At the DFT (LDA) level, the (100) facet of AlCaSi in No. 109 (film thickness 4.2 Å) shows an electron affinity of 3.20 eV. According to DFT-r2SCAN, the (100) facet of ordered Hg0.2Zn0.8S0.6Se0.4 in No. 44 (film thickness 7.9 Å) has an electron affinity of 4.07 eV. According to DFT-HSE06, the (0001) facet of NpCl3 (neptunium(III) chloride) in No. 176 (film thickness 6.3 Å) has an electron affinity of 2.63 eV. At the DFT-HSE06 level, the (100) facet of Ba4AsBr5 in No. 71 (film thickness 4.9 Å) shows an electron affinity of 1.78 eV. At the DFT-HSE06 level, the (100) facet of AlIn2N3 in No. 119 (film thickness 10.1 Å) shows an electron affinity of 4.18 eV. At the DFT-HSE06 level, the (010) facet of ordered Cd0.6Hg0.4S0.2Te0.8 in No. 1 (film thickness 9.0 Å) shows an electron affinity of 3.90 eV. At the DFT-PBEsol level, the (100) facet of Hg3STe2 in No. 36 (film thickness 6.7 Å) shows an electron affinity of 4.22 eV. According to HSEsol+SOC, the (100) facet of ZnBaP in No. 12 (film thickness 11.4 Å) (remark: doubtful: this k-mesh is coarse for a metal) has an electron affinity of 2.82 eV. According to rMS-RPBEl, the (100) facet of AuNaSe2 in No. 14 (film thickness 13.6 Å) has an electron affinity of 4.06 eV. According to HISS, the (001) facet of SnLa2BaO6 in No. 14 (film thickness 13.1 Å) has an electron affinity of 0.78 eV. At the DFT-r2SCAN level, the (10-10) facet of RhAgRb2Cl6 in No. 164 (film thickness 12.0 Å) shows an electron affinity of 3.52 eV. According to DFT (LDA), the (100) facet of NbTl2CsTe4 in No. 121 (film thickness 12.3 Å) has an electron affinity of 4.01 eV. According to r²SCAN+D3(BJ), a two-dimensional crystal of Pt3HfS8 in No. 12 (layer count 1) has an electron affinity of 5.17 eV. At the DFT-HSE06 level, the (001) facet of Pb3S2Se in No. 71 (film thickness 12.7 Å) shows an electron affinity of 3.15 eV. At the DFT-PBEsol level, the (010) facet of Sn5BaTe6 in No. 12 (film thickness 13.6 Å) shows an electron affinity of 4.37 eV. At the N12-SX level, a two-dimensional crystal of SrS2O6 (strontium dithionate) in No. 146 (3 monolayers) shows an electron affinity of 1.64 eV.